Computed values

* amorphous In-Zn oxide (In:Zn = 1:5), Zn atom (bonded to 4 O at 1.94 to 2.07 Å), defect-free, quenched sample 5: LAK on r2SCAN geometries (remark: such values missed their lab check; a learned potential made the glass) QCC C_Q for Zn-67 15.0 MHz
* amorphous mixed oxide of indium, gallium and zinc in the atomic proportions 5:1:6, Zn atom (bonded to 4 O; 2.04 Å from the defect) at an O vacancy holding two H (charge +2; as one H on metal and a hydroxyl; the missing O was bonded to 4 Zn; nearest metals Zn at 1.9 Å, Zn at 1.9 Å, Zn at 2.0 Å, Zn at 2.0 Å and Ga at 3.6 Å): HSE06 on r2SCAN geometries (remark: such values missed their lab check; a learned potential made the glass) QCC C_Q for Zn-67 37.4 MHz
* amorphous InZnO_x (In/Zn = 1/2), Zn atom (bonded to 4 O; 3.22 Å from the defect) at an O vacancy (charge +2; the missing O was bonded to 3 In and 1 Zn; nearest metals In at 2.2 Å, Zn at 2.2 Å, In at 2.5 Å, In at 2.5 Å and Zn at 3.2 Å): HSE06 on r2SCAN geometries (remark: such values missed their lab check; a learned potential made the glass; includes a lasting rearrangement of the glass) QCC C_Q for Zn-67 25.1 MHz
* amorphous GaZnO_x (Ga/Zn = 1/5), Zn atom (bonded to 4 O at 1.93 to 2.03 Å), non-defective cell, melt-quench realization 7: r2SCAN with semicore states (remark: such values missed their lab check; a learned potential made the glass) QCC C_Q for Zn-67 15.8 MHz
* amorphous In-Ga-Zn oxide (In:Ga:Zn = 3:2:1), Zn atom (bonded to 4 O; to 5 O without the defect; 2.44 Å from the defect) at an O vacancy (charge +2; the missing O was bonded to 1 In, 2 Ga and 1 Zn; nearest metals In at 2.3 Å, Zn at 2.4 Å, Ga at 2.6 Å, Ga at 2.7 Å and Ga at 3.1 Å): LAK on r2SCAN geometries (remark: such values missed their lab check; a learned potential made the glass) QCC C_Q for Zn-67 -23.0 MHz
* amorphous mixed oxide of indium, gallium and zinc in the atomic proportions 5:1:3, Zn atom (neighbours O at 1.90, 2.03, 2.06 and 2.20 Å; H at 1.73 Å; nearest metal Zn at 2.93 Å; 1.73 Å from the defect) at interstitial H (charge -1; as H on metal; nearest metals Zn at 1.7 Å, Zn at 1.9 Å, In at 2.3 Å, Ga at 2.4 Å and Zn at 3.1 Å): LAK on r2SCAN geometries (remark: such values missed their lab check; a learned potential made the glass; usually not the lowest form at this charge) QCC C_Q for Zn-67 14.5 MHz, quadrupole asymmetry parameter η 0.63
* amorphous In-Zn oxide (In:Zn = 5:1), Zn atom (bonded to 4 O; 2.70 Å from the defect) at interstitial H (charge +1; as a hydroxyl; nearest metals In at 2.7 Å, Zn at 2.7 Å, In at 2.8 Å, In at 2.9 Å and In at 3.2 Å): DFT (r2SCAN) (remark: such values missed their lab check; a learned potential made the glass; includes a lasting rearrangement of the glass) QCC C_Q for Zn-67 37.5 MHz, quadrupole asymmetry parameter η 0.50
* amorphous mixed oxide of indium, gallium and zinc in the atomic proportions 2:1:2, Zn atom (bonded to 5 O; 3.54 Å from the defect) at an O vacancy holding two H (charge +2; as one H on metal and a hydroxyl; the missing O was bonded to 2 In and 1 Zn; nearest metals In at 1.8 Å, Zn at 2.5 Å, Zn at 2.7 Å, In at 2.8 Å and Zn at 3.2 Å): DFT (r2SCAN) (remark: such values missed their lab check; a learned potential made the glass; the structure isn't a minimum in HSE06; includes a lasting rearrangement of the glass; the sign means little, as η is near 1) QCC C_Q for Zn-67 16.9 MHz, quadrupole asymmetry parameter η 0.91